clean Al(111) surface after addition of 7.3 Br/nm², recoil ejection of AlBr2 from the surface, kick along the outward normal to the group AlBr2 as a whole, which has 2 Al-Br bonds to the surface and whose Al lies 1.27 Å below the highest atom, 0.83 nm² cell at 0 K | DFT-r2SCAN | mean Al-Br bond length between it and the substrate before the kick: 2.38 angstrom | ⟨d(Al-Br)⟩ within the group before the kick: 2.26 angstrom | group Bader charge q_Bader before recoil: 0.75 e | pre-kick Bader charge of the kicked Al: 2.27 e | mean Bader charge ⟨q_Br⟩ of its bonding partners before the recoil: -0.80 e